First-principles data

We ran rev-vdW-DF2 on the reaction Mo(N(CH3)2)* + H* → Mo* + HN(CH3)2* on Mo/Si-terminated tetragonal MoSi2(110) (remark: the saddle is only one stage's, and another may be higher; DFT didn't follow the whole path) and found that its Mo-N distance in the transition state (breaking bond) is 2.65 Å, its N-H distance in the transition state (forming bond) is 1.03 Å, its magnitude of the transition state's imaginary frequency (rigid slab) is 121 cm-1, its net Bader charge on the adsorbate in the transition state is -0.01 e and its zero-point correction to the forward barrier is 0.17 eV.